Computed values

With r2SCAN+U, we obtain for cobalt platinum gallium oxide (CoPtGa2O6) (P-31m, trigonal) (remark: the magnetic order is undecided) a magnetic moment of 0.1 μB per atom.